CdHgS2 (#122); evGW0 from r2SCAN; minimum vertical QP gap in eigenvalue-only self-consistent GW with fixed W (evGW0) 1.37 eV
NaFeGa4O8 (Cm); r2SCAN+U (remark: the magnetic order is undecided); magnetic moment per atom 0.07 μB per atom
CrFe4Mn3Ti3Zr(101) surface (#6); r2SCAN meta-GGA; surface formation energy 2.52 J/m²
FeH6Mg2 (#225); r2SCAN meta-GGA; G-modulus 67 GPa; Young's modulus E 159 GPa
Bi4Se5 (#123); r2SCAN+rVV10; magnetic moment per atom 0.00 μB per atom
Cs2I6SnSr (#194); r2SCAN meta-GGA; cell volume per atom 53.0 Å^3/atom
Ga2N3Re (#26); r2SCAN meta-GGA; cell volume per atom 11.3 Å^3/atom
CoNi2 (#62); r2SCAN meta-GGA; max. atomic moment 2.06 μ_B; magnetization 1.24 T; spin polarization ratio at the Fermi energy (absolute value) 69 %; ferromagnetic stabilization energy relative to the lowest competing magnetic order 98 meV per magnetic atom